Computed values

amorphous In-Ga-Zn oxide (In:Ga:Zn = 2:1:3), metal atom (of those within 4 Å) whose 1s level changes most at interstitial H (charge +1)
functional: HSE06 on r2SCAN geometries
remark: such values missed their lab check; a learned potential made the glass; most sites include a lasting rearrangement of the glass
mean abs(C_Q) of ⁶⁷Zn for 13 sites with Zn as that atom: 23.1 MHz
smallest absolute ⁶⁷Zn quadrupole coupling constant C_Q among 13 sites occupied by Zn: 11.5 MHz
max abs(C_Q) of ⁶⁷Zn over 13 sites where the atom is Zn: 35.0 MHz
standard deviation (1σ) of the magnitude of the ⁶⁷Zn quadrupolar coupling constant C_Q over 13 Zn sites: 7.4 MHz
size of the quadrupole coupling C_Q of ⁶⁷Zn, mean over the 9 sites where it's bonded to 4 O: 23.4 MHz
size of the quadrupole coupling C_Q of ⁶⁷Zn, mean over the 4 sites where it's bonded to 5 O: 22.4 MHz

amorphous indium zinc oxide with an atomic In:Zn ratio of 1:5, nearest metal to an H on metal at an O vacancy holding two H (charge +2)
functional: r²SCAN
remark: such values missed their lab check; a learned potential made the glass; some sites include a lasting rearrangement of the glass
mean abs(C_Q) of ⁶⁷Zn for 5 sites with Zn as that atom: 13.5 MHz
smallest absolute ⁶⁷Zn quadrupole coupling constant C_Q among 5 sites occupied by Zn: 6.3 MHz
max abs(C_Q) of ⁶⁷Zn over 5 sites where the atom is Zn: 22.6 MHz
standard deviation (1σ) of the magnitude of the ⁶⁷Zn quadrupolar coupling constant C_Q over 5 Zn sites: 6.0 MHz